{"formula": "Ga4Al2As5Sb", "sg": "P3m1", "xc": "PBEsol", "formation energy [eV per atom]": -0.27}
{"formula": "vacancy-ordered double perovskite Cs2ZrBr6", "experiment": "formation enthalpy -1665 kJ/mol (298 K)", "xc": "r2SCAN", "formation energy [eV per atom]": -2.05}